First-principles data

Calculations on Hf3Si3N8 [Pm] with MACE-MPA-0 (machine-learned potential) yield a volume of 13.2 Å³/atom.
Calculations on AlB2-type HfB2 [P6/mmm] (+0.8% biaxial strain in the (0001) plane) with LDA (VWN)+SOC yield a density of states within about 0.2 eV of the Fermi level of 0.103 states/eV per atom.